First-principles data

crystal  symmetry  method  size of the longitudinal piezoelectric coefficient d along c [pC/N]
GaScZnO₄  R3m, no. 160  r2SCAN, for one domain at 0 K  2.8
Mg₃Ge₉B₃₆C  R3m, no. 160  PBEsol, for one domain at 0 K  6.4
MgZn2S3  Cmc21  r2SCAN, for one domain at 0 K  4.5
Mg2GaSbO6  R3  r2SCAN, for one domain at 0 K  0.0
InMg₂PN₄  Pmn2₁, no. 31  r2SCAN, for one domain at 0 K  6.1
PbNi2V2O8  I41cd  r2SCAN+U, for one domain at 0 K  2.0
Ni₂CdTeO₆  R3, no. 146  r2SCAN+U, for one domain at 0 K  2.6
Hf3Ni3Sb4  I-43d  r2SCAN, for one domain at 0 K  0.0